formula	case	method	net spin on all the Al atoms [electrons]	net spin on all the H atoms [electrons]	net spin on all the O atoms [electrons]
corundum (Al$_{2}$O$_{3}$)	complex formed by an aluminum vacancy and interstitial hydrogen, q = -1, S = 1/2, approximately C1 symmetry	HSE06	-0.01	0.00	1.01